DFT results

crystal  space group  functional  remark  result
RbHSe  P2_1/m  rSCAN  -  mh* (harmonic average over directions) 0.977 m₀
RbGaCl3  C2/m  r2SCAN  -  mh* (harmonic average over directions) 2.702 m₀
MgCu2SiS2Te2  C2  r2SCAN  doubtful  mh* (harmonic average over directions) 0.534 m₀
LuZrSbO6  P312  PBEsol  doubtful  mh* (harmonic average over directions) 2.163 m₀
Fr2K2OCl2  I4/mmm  optPBE-vdW  doubtful  mh* (harmonic average over directions) 1.757 m₀
Al8PAs3Sb4  R3m  r2SCAN  -  mh* (harmonic average over directions) 0.306 m₀
Zn4CdS3Te2  P1  PBEsol  -  mh* (harmonic average over directions) 0.278 m₀; G_VRH 26.14 GPa; Hill-averaged Young's modulus 68.74 GPa; maximum zone-centre phonon frequency ω_max of the modelled cell 306.6 cm⁻¹; ΔH_mix relative to Zn5S3Te2 (C2) and Cd5S3Te2 (C2) 6.347 meV atom⁻¹; ν_VRH 0.315
Na2LiH3I2ClBr3  P1  PBEsol+D3  doubtful  mh* (harmonic average over directions) 0.682 m₀
CaMgSe2  R-3m  r2SCAN  -  mh* (harmonic average over directions) 0.437 m₀
ordered Sn0.1Ge0.1Si0.8  Cm  SCAN  -  mh* (harmonic average over directions) 0.211 m₀
RbBaP  P6_3/mmc  GAM  -  mh* (harmonic average over directions) 0.244 m₀; G_VRH 13.93 GPa; Hill-averaged Young's modulus 34.97 GPa; C11 44.24 GPa; C12 24.03 GPa
Zn4SSe2Te  Pmm2  HISS  doubtful  mh* (harmonic average over directions) 0.336 m₀
BeGeSb2  I-42d  r2SCAN  doubtful: the gap is so narrow that the bands may be inverted  mh* (harmonic average over directions) 0.138 m₀
Mg2Cd3ZnTe6  C222  MGGAC  -  mh* (harmonic average over directions) 0.386 m₀
ordered Cd0.4Zn0.6Te  R3m  TASK  -  mh* (harmonic average over directions) 0.361 m₀
Ca2IrH5  I4mm  MS1  -  mh* (harmonic average over directions) 1.015 m₀